DFT-HSE06 run on Ge dangling bond (backed by two Si and one Ge) with added F near the interface of SiO2 on relaxed Si0.25Ge0.75(001), at a depth of 0.9 Å in the Si₀.₂₅Ge₀.₇₅ from interface 1 (remark: one site in one model; the site was built around H, so may be tight; a lower structure may be missing; not checked against measurements) finished: binding energy (positive if bound) relative to interstitial F 8.6 Å into the Si0.25Ge0.75 (Fermi level at the VBM of Si0.25Ge0.75) = 2.36 eV, binding energy (positive if bound) relative to interstitial F 8.6 Å into the Si0.25Ge0.75 (Fermi level at mid-gap of Si0.25Ge0.75) = 1.98 eV, binding energy (positive if bound) relative to interstitial F 8.6 Å into the Si0.25Ge0.75 (Fermi level at the CBM of Si0.25Ge0.75) = 1.14 eV